According to G0W0 from r2SCAN, Y$_3$MgN [Pm$\bar{3}$m, No. 221] has a G0W0 electron lifetime at 2 eV of 3.8 fs, a single-shot GW inelastic MFP of excited electrons at 2 eV of 0.8 nm, a single-shot GW inelastic MFP of excited electrons at 5 eV of 0.5 nm, a G0W0 hole lifetime at 2 eV of 2.0 fs and a hole λ$_{inel}$ (2 eV, G₀W₀) of 1.0 nm. According to r2SCAN+rVV10, the (001) surface plane of InSbS [Pnma, No. 62] has an ionisation energy of 5.40 eV.